1. amorphous InGaZnO<sub>4</sub> generated with a cooling rate of 270 K/ps, Ga atom (bonded to 5 O; 3.76 Å from the defect) at interstitial H (charge -1; as a hydroxyl; nearest metals Ga at 2.5 Å, In at 2.7 Å, Zn at 3.0 Å, In at 3.4 Å and In at 3.5 Å): LAK on r2SCAN geometries (remark: such values missed their lab check; a learned potential made the glass; it may ionize in a larger cell; metals trap two of the electrons, and in HSE06 such forms are almost never as stable as charge +1) ⁷¹Ga QCC (C_Q) -7.4 MHz